Computed values

compound; symmetry; functional; ΔH_mix relative to CdTe (P63mc) and CdSe (P63mc) [meV per atom]
Cd4Te3Se; P63mc; PBE; 6.554